- methylated amorphous SiO2 (a model of SiOCH), with 2.8 Si-CH3 and 1.4 OH per nm², reaction O-H* + Hf(MeCp)2Me2 → O-Hf(MeCp)2Me* + CH4 (Hf(MeCp)2Me2 = dimethylbis(methylcyclopentadienyl)hafnium), 1.45 nm² cell, gas at 10 Pa: transition-state theory on ωB97M-V//r2SCAN+rVV10 (remark: r2SCAN+rVV10 missed its lab check on sticking probabilities; one patch of a glass that a learned potential made; the slab may have a lower form) log10 of the site-normalised net rate (s⁻¹) at 150 °C, parallel reactions not considered 1.9, log10 of the site-normalised net rate (s⁻¹) at 250 °C, parallel reactions not considered 1.0, log10 of the site-normalised net rate (s⁻¹) at 350 °C, parallel reactions not considered 0.4, log10 of the site-normalised net rate (s⁻¹) at 450 °C, parallel reactions not considered 0.0